DFT results

Within PBEsol on HSE06 geometries, the vacancy-S pair (V_Ga–S_N) in wurtzite GaN (charge 0, spin 1, about C1 symmetry, nucleus: Ga with 4 N at 1.92 to 1.95 Å, 1.94 Å from the atom with the most spin) (remark: the isotropic part lacks core polarization) is found to have an isotropic ⁶⁹Ga hyperfine coupling a of -39.8 MHz and an axial ⁶⁹Ga hyperfine coupling b (A∥ = a + 2b) of 1.65 MHz.